{"compound": "low-density amorphous InGaZnO4 (4.75 g/cm³)", "system": "O atom (bonded to 1 In, 1 Ga and 1 Zn at 1.86 to 2.05 Å), pristine, quenched model 2", "method": "HSE06 on r2SCAN geometries", "remark": "such values missed their lab check; a learned potential made the glass", "C_Q(¹⁷O) [MHz]": 4.75}